- monoclinic cesium actinium yttrium telluride Cs4Ac3YTe8 (C2/m, #12): r2SCAN average bond length from Ac to its 6 closest atoms 3.347 Å, average bond length from Y to its 6 closest atoms 3.179 Å